formula & system & theory & remark & diagonal component of the surface stress tensor along the 5.25 Å cell edge (tension positive) [N/m] & surface stress ⊥ 5.25 Å cell edge (+ tensile, − compressive) [N/m] & surface shear stress magnitude along the 5.25 Å cell vector [N/m] \\
\hline
vacuum-separated Hf$_{0.5}$Zr$_{0.5}$O$_{2}$ (011) slab containing 4 cation planes and constructed from the non-centrosymmetric orthorhombic structure (space group Pca2_1) & polar along c, Hf and Zr ordered in alternate layers, positive face with 3 adsorbed H$_{2}$O minus 1 H⁺, negative face with 3 adsorbed H$_{2}$O plus 1 H⁺, all per 37 Å² & r2SCAN+rVV10 & not checked against measurements & -0.35 & 0.67 & 0.10 \\